Simulation summary

Compound & Case & Theory & Remark & Band position (harmonic approximation) [1/cm] \\
\hline
SiO$_{2}$(101) (α-cristobalite, 4.9 single silanols/nm²) & band of the Si-O stretch of OH bonded to Si (mixed with the bend of OH bonded to Si; the lower in wavenumber of 2 such; one mode per cell) at the reacting site after the step O-HfCl3* + H2O → O-HfCl2(OH)* + HCl (earlier: HfCl4 binds at O-H and loses Cl as HCl), cell covering 1.6 square nanometres & r2SCAN+rVV10 & such values missed their lab check in r2SCAN+rVV10; the product may have lower forms & 926 \\